With DFT-r2SCAN, we obtain for La5MgIn4 (space group P4/mmm) a G of 21.0 GPa, a modulus of elasticity in tension of 54.7 GPa, a negative ratio of transverse to axial strain of 0.30, a ρ of 6.27 g cm⁻³, a bulk modulus under hydrostatic loading of 46.3 GPa and an A^U of 3.2.
Calculations on ordered NiGe0.5Si0.5 (space group Pmn2_1) with DFT-r2SCAN yield a G of 77.0 GPa, a modulus of elasticity in tension of 200 GPa, a negative ratio of transverse to axial strain of 0.30, a ρ of 7.19 g cm⁻³, a bulk modulus under hydrostatic loading of 164 GPa and an A^U of 2.0.
With DFT-r2SCAN, we obtain for Sc6Mg5Ag (space group Cmmm) a G of 33.9 GPa, a modulus of elasticity in tension of 84.5 GPa, a negative ratio of transverse to axial strain of 0.25, a ρ of 3.06 g cm⁻³, a bulk modulus under hydrostatic loading of 55.7 GPa and an A^U of 2.4.
Calculations on Pd6Bi2P (space group Fm-3m) with DFT-r2SCAN yield a G of 18.9 GPa, a modulus of elasticity in tension of 54.2 GPa, a negative ratio of transverse to axial strain of 0.43, a ρ of 11.3 g cm⁻³, a bulk modulus under hydrostatic loading of 134 GPa and an A^U of 0.36.
With DFT-r2SCAN, we obtain for Fe5Pt (space group Cmmm) a G of 69.8 GPa, a modulus of elasticity in tension of 187 GPa, a negative ratio of transverse to axial strain of 0.34, a ρ of 10.4 g cm⁻³, a bulk modulus under hydrostatic loading of 191 GPa and an A^U of 1.4.
With r2SCAN+rVV10, we obtain for In2SiSe3 (space group P-1) a G of 9.7 GPa, a modulus of elasticity in tension of 24.9 GPa, a negative ratio of transverse to axial strain of 0.28, a ρ of 4.96 g cm⁻³, a bulk modulus under hydrostatic loading of 18.6 GPa and an A^U of 1.1.
With DFT-r2SCAN, we obtain for LaMg5Sn2 (space group Immm) a G of 22.8 GPa, a modulus of elasticity in tension of 59.0 GPa, a negative ratio of transverse to axial strain of 0.29, a ρ of 4.01 g cm⁻³, a bulk modulus under hydrostatic loading of 47.0 GPa and an A^U of 3.5.
Calculations on Zr2Co2Al (space group Immm) with DFT-r2SCAN yield a G of 50.2 GPa, a modulus of elasticity in tension of 135 GPa, a negative ratio of transverse to axial strain of 0.34, a ρ of 6.84 g cm⁻³, a bulk modulus under hydrostatic loading of 140 GPa and an A^U of 1.1.
Calculations on HfNi2Zn3 (space group P6/mmm) with DFT-r2SCAN yield a G of 71.4 GPa, a modulus of elasticity in tension of 185 GPa, a negative ratio of transverse to axial strain of 0.30, a ρ of 9.86 g cm⁻³, a bulk modulus under hydrostatic loading of 154 GPa and an A^U of 0.05.
With DFT-r2SCAN, we obtain for Sr8Ag (space group I4/mmm) a G of 6.8 GPa, a modulus of elasticity in tension of 17.1 GPa, a negative ratio of transverse to axial strain of 0.26, a ρ of 3.02 g cm⁻³, a bulk modulus under hydrostatic loading of 11.5 GPa and an A^U of 2.2.
With r2SCAN+rVV10, we obtain for BaSrCuZn (space group R3m) a G of 7.1 GPa, a modulus of elasticity in tension of 19.0 GPa, a negative ratio of transverse to axial strain of 0.34, a ρ of 4.26 g cm⁻³, a bulk modulus under hydrostatic loading of 18.7 GPa and an A^U of 1.5.
Calculations on ScZr3F15 (space group R-3c) with DFT-r2SCAN yield a G of 54.0 GPa, a modulus of elasticity in tension of 138 GPa, a negative ratio of transverse to axial strain of 0.27, a ρ of 4.29 g cm⁻³, a bulk modulus under hydrostatic loading of 99.3 GPa and an A^U of 3.0.
With DFT-r2SCAN, we obtain for PdAuSnSb (space group P3m1) a G of 27.5 GPa, a modulus of elasticity in tension of 75.5 GPa, a negative ratio of transverse to axial strain of 0.37, a ρ of 10.4 g cm⁻³, a bulk modulus under hydrostatic loading of 99.7 GPa and an A^U of 0.71.
With DFT-r2SCAN, we obtain for V2Mo13 (space group P-1) a G of 119 GPa, a modulus of elasticity in tension of 310 GPa, a negative ratio of transverse to axial strain of 0.30, a ρ of 9.76 g cm⁻³, a bulk modulus under hydrostatic loading of 264 GPa and an A^U of 0.34.
With DFT-r2SCAN, we obtain for SrPt5Si2 (space group Immm) a G of 70.6 GPa, a modulus of elasticity in tension of 185 GPa, a negative ratio of transverse to axial strain of 0.31, a ρ of 13.6 g cm⁻³, a bulk modulus under hydrostatic loading of 159 GPa and an A^U of 0.55.
With r2SCAN+rVV10, we obtain for Si2NCl5 (space group P2_1/c) a G of 4.5 GPa, a modulus of elasticity in tension of 11.6 GPa, a negative ratio of transverse to axial strain of 0.29, a ρ of 2.01 g cm⁻³, a bulk modulus under hydrostatic loading of 8.9 GPa and an A^U of 1.9.
With r2SCAN+U, we obtain for CeZrF7 (space group P2_1) a G of 24.1 GPa, a modulus of elasticity in tension of 61.5 GPa, a negative ratio of transverse to axial strain of 0.28, a ρ of 3.92 g cm⁻³, a bulk modulus under hydrostatic loading of 43.9 GPa and an A^U of 3.8.
With r2SCAN+rVV10, we obtain for CsAgUTe3 (space group Cmcm) a G of 15.4 GPa, a modulus of elasticity in tension of 38.2 GPa, a negative ratio of transverse to axial strain of 0.24, a ρ of 6.68 g cm⁻³, a bulk modulus under hydrostatic loading of 23.3 GPa and an A^U of 0.86.
Calculations on Sc4Rh2PdAu (space group R-3m) with DFT-r2SCAN yield a G of 38.9 GPa, a modulus of elasticity in tension of 106 GPa, a negative ratio of transverse to axial strain of 0.37, a ρ of 8.12 g cm⁻³, a bulk modulus under hydrostatic loading of 132 GPa and an A^U of 0.23.
With DFT-r2SCAN, we obtain for BaPd3O4 (space group Pm-3n) a G of 71.6 GPa, a modulus of elasticity in tension of 187 GPa, a negative ratio of transverse to axial strain of 0.30, a ρ of 8.11 g cm⁻³, a bulk modulus under hydrostatic loading of 159 GPa and an A^U of 0.08.
With DFT-r2SCAN, we obtain for Ca3MoN3 (space group P6_3/m) a G of 27.5 GPa, a modulus of elasticity in tension of 69.8 GPa, a negative ratio of transverse to axial strain of 0.27, a ρ of 3.48 g cm⁻³, a bulk modulus under hydrostatic loading of 49.5 GPa and an A^U of 1.8.
Calculations on Mo5Cr3 (space group Cmmm) with DFT-r2SCAN yield a G of 117 GPa, a modulus of elasticity in tension of 300 GPa, a negative ratio of transverse to axial strain of 0.28, a ρ of 9.26 g cm⁻³, a bulk modulus under hydrostatic loading of 225 GPa and an A^U of 0.29.
Calculations on MgGaAlO4 (space group P4_122) with DFT-r2SCAN yield a G of 115 GPa, a modulus of elasticity in tension of 291 GPa, a negative ratio of transverse to axial strain of 0.26, a ρ of 4.52 g cm⁻³, a bulk modulus under hydrostatic loading of 205 GPa and an A^U of 0.35.
Calculations on TiPtZnAl (space group F-43m) with DFT-r2SCAN yield a G of 41.0 GPa, a modulus of elasticity in tension of 113 GPa, a negative ratio of transverse to axial strain of 0.38, a ρ of 9.34 g cm⁻³, a bulk modulus under hydrostatic loading of 163 GPa and an A^U of 5.0.
With DFT-r2SCAN, we obtain for Ti6GeBi2 (space group P-62m) a G of 50.0 GPa, a modulus of elasticity in tension of 131 GPa, a negative ratio of transverse to axial strain of 0.31, a ρ of 7.63 g cm⁻³, a bulk modulus under hydrostatic loading of 113 GPa and an A^U of 0.09.
Calculations on Ti4GeC2P (space group P-6m2) with DFT-r2SCAN yield a G of 124 GPa, a modulus of elasticity in tension of 301 GPa, a negative ratio of transverse to axial strain of 0.22, a ρ of 5.11 g cm⁻³, a bulk modulus under hydrostatic loading of 177 GPa and an A^U of 0.09.
Calculations on ScMgB (space group P-3m1) with DFT-r2SCAN yield a G of 57.1 GPa, a modulus of elasticity in tension of 137 GPa, a negative ratio of transverse to axial strain of 0.20, a ρ of 2.66 g cm⁻³, a bulk modulus under hydrostatic loading of 74.8 GPa and an A^U of 1.6.
Calculations on YAlCO (space group P63mc) with DFT-r2SCAN yield a G of 108 GPa, a modulus of elasticity in tension of 265 GPa, a negative ratio of transverse to axial strain of 0.23, a ρ of 4.46 g cm⁻³, a bulk modulus under hydrostatic loading of 163 GPa and an A^U of 0.04.
Calculations on La2Ti3O9 (space group P2_1) with DFT-r2SCAN yield a G of 29.8 GPa, a modulus of elasticity in tension of 79.9 GPa, a negative ratio of transverse to axial strain of 0.34, a ρ of 4.75 g cm⁻³, a bulk modulus under hydrostatic loading of 78.4 GPa and an A^U of 2.6.
Calculations on C2H5N4O3PZn (space group C2/c) with r2SCAN+rVV10 yield a G of 8.2 GPa, a modulus of elasticity in tension of 21.9 GPa, a negative ratio of transverse to axial strain of 0.34, a ρ of 2.26 g cm⁻³, a bulk modulus under hydrostatic loading of 15.9 GPa and an A^U of 16.
Calculations on gold(II) sulfate (space group P-1) with r2SCAN+rVV10 yield a G of 11.5 GPa, a modulus of elasticity in tension of 30.2 GPa, a negative ratio of transverse to axial strain of 0.31, a ρ of 5.74 g cm⁻³, a bulk modulus under hydrostatic loading of 21.7 GPa and an A^U of 8.3.
With DFT-r2SCAN, we obtain for Y3Pd4Ge4 (space group Immm) a G of 64.9 GPa, a modulus of elasticity in tension of 165 GPa, a negative ratio of transverse to axial strain of 0.27, a ρ of 7.95 g cm⁻³, a bulk modulus under hydrostatic loading of 121 GPa and an A^U of 0.05.